Computed values

crystal, case, functional, remark, result
"amorphous mixed oxide of indium, gallium and zinc in the atomic proportions 1:3:6", "O atom (bonded to 1 In and 4 Zn at 1.96 to 2.60 Å), defect-free, melt-quenched sample 5", LAK on r²SCAN geometries, such values missed their lab check; a learned potential made the glass, C_Q (e²qQ/h) of ¹⁷O 1.39 MHz
"amorphous mixed oxide of indium, gallium and zinc in the atomic proportions 3:2:1", "O atom (bonded to 2 Ga and 1 Zn; 3.80 Å from the defect) at interstitial H (charge -1; as H on metal; nearest metals In at 1.8 Å, In at 1.9 Å, In at 2.7 Å, In at 3.0 Å and Zn at 3.2 Å)", r²SCAN, such values missed their lab check; a learned potential made the glass; usually not the lowest form at this charge, C_Q (e²qQ/h) of ¹⁷O 5.45 MHz; ηQ 0.17
amorphous Ga2O3, "O atom (bonded to 3 Ga at 1.89 to 1.92 Å) (the lower in coupling of 2 such), defect-free, quenched sample 8", r²SCAN with semicore states, such values missed their lab check; a learned potential made the glass, C_Q (e²qQ/h) of ¹⁷O 5.59 MHz
amorphous In-Ga-O with In:Ga = 1:1, "O atom (bonded to 2 In and 1 Ga; 2.55 Å from the defect) at an O vacancy holding two H (charge 0; as two H on metals; the missing O was bonded to 2 In and 1 Ga; nearest metals Ga at 1.7 Å, In at 2.2 Å, In at 2.2 Å, In at 3.6 Å and Ga at 3.7 Å)", HSE06 on r²SCAN geometries, such values missed their lab check; a learned potential made the glass, C_Q (e²qQ/h) of ¹⁷O 6.06 MHz
amorphous In-Zn-O with In:Zn = 1:2, "O atom (bonded to 1 In and 3 Zn; 3.19 Å from the defect) at an O vacancy holding one H (charge -1; as H on metal; the missing O was bonded to 4 Zn; nearest metals Zn at 1.7 Å, Zn at 1.7 Å, Zn at 1.9 Å, Zn at 2.3 Å and Zn at 3.2 Å)", HSE06 on r²SCAN geometries, "such values missed their lab check; a learned potential made the glass; it may ionize in a larger cell; metals trap two of the electrons, and in HSE06 such forms are almost never as stable as charge +1", C_Q (e²qQ/h) of ¹⁷O -1.86 MHz
amorphous Ga-Zn-O with Ga:Zn = 2:1, "O atom (bonded to 2 Ga and 1 Zn; 3.88 Å from the defect) at interstitial H (charge +1; as a hydroxyl; nearest metals Ga at 2.3 Å, Zn at 2.5 Å, Zn at 2.5 Å, Ga at 2.9 Å and Ga at 3.1 Å)", r²SCAN, such values missed their lab check; a learned potential made the glass, C_Q (e²qQ/h) of ¹⁷O 5.09 MHz; ηQ 0.72
amorphous Ga-Zn-O with Ga:Zn = 5:1, "O atom (bonded to 2 Ga and 1 Zn at 1.84 to 1.95 Å), defect-free, melt-quenched sample 4", r²SCAN with semicore states, such values missed their lab check; a learned potential made the glass, C_Q (e²qQ/h) of ¹⁷O 5.67 MHz
amorphous In-Ga-Zn oxide (In:Ga:Zn = 3:1:1), "O atom (bonded to 2 In and 1 Ga; 3.98 Å from the defect) at interstitial H (charge -1; as a hydroxyl; nearest metals Ga at 2.6 Å, Ga at 2.7 Å, In at 2.7 Å, In at 2.8 Å and In at 3.2 Å)", HSE06 on r²SCAN geometries, "such values missed their lab check; a learned potential made the glass; metals trap two of the electrons, and in HSE06 such forms are almost never as stable as charge +1", C_Q (e²qQ/h) of ¹⁷O 6.11 MHz
"amorphous mixed oxide of indium, gallium and zinc in the atomic proportions 5:1:6", "O atom (bonded to 4 Zn; 3.66 Å from the defect) at interstitial H (charge -1; as a hydroxyl; nearest metals Zn at 2.5 Å, Zn at 2.6 Å, Ga at 2.7 Å, In at 2.7 Å and In at 2.8 Å)", LAK on r²SCAN geometries, "such values missed their lab check; a learned potential made the glass; it may ionize in a larger cell; metals trap two of the electrons, and in HSE06 such forms are almost never as stable as charge +1; includes a lasting rearrangement of the glass", C_Q (e²qQ/h) of ¹⁷O 1.34 MHz
amorphous In-Zn-O with In:Zn = 1:5, "O atom (of a hydroxyl; neighbours Zn at 2.02 Å (which has 4 O), In at 2.21 Å (6 O), In at 2.42 Å (5 O); H at 0.986 Å; 0.99 Å from the defect) at interstitial H (charge -1; as a hydroxyl; nearest metals Zn at 2.5 Å, Zn at 2.5 Å, Zn at 2.6 Å, Zn at 2.7 Å and In at 2.9 Å)", HSE06 on r²SCAN geometries, "such values missed their lab check; a learned potential made the glass; it may ionize in a larger cell; metals trap two of the electrons, and in HSE06 such forms are almost never as stable as charge +1; includes a lasting rearrangement of the glass", C_Q (e²qQ/h) of ¹⁷O -5.16 MHz; ηQ 0.53
amorphous In-Ga-O with In:Ga = 1:2, "O atom (bonded to 1 In and 2 Ga; 3.63 Å from the defect) at an O vacancy holding two H (charge +2; as one H on metal and a hydroxyl; the missing O was bonded to 3 Ga; nearest metals Ga at 2.0 Å, Ga at 2.1 Å, Ga at 2.3 Å, Ga at 2.8 Å and Ga at 3.1 Å)", LAK on r²SCAN geometries, such values missed their lab check; a learned potential made the glass, C_Q (e²qQ/h) of ¹⁷O 4.54 MHz
amorphous In-Zn-O with In:Zn = 5:1, "O atom (bonded to 2 In and 2 Zn; 3.15 Å from the defect) at interstitial H (charge +1; as a hydroxyl; nearest metals Zn at 2.4 Å, In at 2.6 Å, Zn at 2.7 Å, In at 2.7 Å and In at 2.8 Å)", r²SCAN, "such values missed their lab check; a learned potential made the glass; the sign means little, as η is near 1", C_Q (e²qQ/h) of ¹⁷O 2.56 MHz; ηQ 0.92